triclinic C22H18Ag4N4O8 (space group P-1) was studied in r2SCAN+rVV10, where its K/μ equals 3.17, its longitudinal sound velocity equals 4.26 km/s, its transverse acoustic velocity equals 2.01 km/s, its average sound speed v_avg equals 2.26 km/s, its Debye temperature TD equals 317 K and its minimum phonon thermal conductivity equals 1.0 W m⁻¹ K⁻¹.
rhombohedral Bi (space group R-3m) was studied in r2SCAN+rVV10 (remark: metallic, and in good metals electrons carry most of the heat), where its K/μ equals 2.02, its longitudinal sound velocity equals 2.43 km/s, its transverse acoustic velocity equals 1.33 km/s, its average sound speed v_avg equals 1.48 km/s, its Debye temperature TD equals 134 K and its minimum phonon thermal conductivity equals 0.26 W m⁻¹ K⁻¹. Experimentally, Bi (R-3m) has a longitudinal speed of sound of 2.18 km/s (plate (bulk) velocity), a transverse speed of sound of 1.1 km/s (293 K, isotropic solid) and a Debye temperature of 119 K (rhombohedral).